compound & system & method & remark & result \\
\hline
Cu_Ga near the a-Al₂O₃/a-InGa₃Zn₂O₈ interface & interface 1, depth 0.4 Å into a-InGa₃Zn₂O₈, 4 oxygen neighbors & HSE06 & one site in one model; a metastable level; includes a wider rearrangement of the stack; not converged with the cell's size; its depth differs with its charge; includes rebonding & vertical level above valence band of amorphous InGa3Zn2O8 (charge +2 to +1) 3.53 eV; relaxation energy after the vertical transition (charge +2 to +1) 1.82 eV; mass-weighted displacement ΔQ between the charge states (+2/+1) 22.5 amu^½ Å \\
N_O near the a-HfO₂/a-InGa₃Zn₂O₈ interface & 1.9 Å from interface 1 in a-HfO₂, coordinated by 3 Hf and 1 Zn & HSE06 & one site in one model; includes a wider rearrangement of the stack; not converged with the cell's size; this method missed its lab check & vertical level above valence band of amorphous InGa3Zn2O8 (charge +5 to +4) 3.53 eV; relaxation energy after the vertical transition (charge +5 to +4) 1.58 eV; vertical level above valence band of amorphous InGa3Zn2O8 (charge +4 to +5) 0.66 eV; relaxation energy after the vertical transition (charge +4 to +5) 1.30 eV; mass-weighted displacement ΔQ between the charge states (+5/+4) 4.9 amu^½ Å \\